At the GGA-PBEsol level, Ga substituting for Al at the Σ7 (321)[-111] symmetric tilt grain boundary in fcc Al (one Ga atom per 0.30 nm² of boundary, pulled along its normal at 0 K with the lateral lattice held, 52-site bicrystal 4.9 Å across at its narrowest with boundaries 14 Å apart) (remark: not checked against measurements; the boundary with Ga gave way in part first, so it may depend much on the loading steps; too small to tell from the scatter between runs) shows a gain in theoretical tensile strength over the clean boundary (negative if weakened) of -3.5 %.
According to r²SCAN, Cd substituting for Ti at the (11-21)[1-100] symmetric tilt grain boundary in hcp Ti (one Cd atom per 0.25 nm² of boundary, pulled along its normal at 0 K with the lateral lattice held, 36-site bicrystal 5.1 Å across at its narrowest with boundaries 13 Å apart) (remark: not checked against measurements; a lower structure of the boundary may exist; the cell's two boundaries interact; the boundary hardly binds this guest, so it's unlikely to reach this coverage; a lower magnetic state may have been missed) has a gain in theoretical tensile strength over the clean boundary (negative if weakened) of -21.0 %.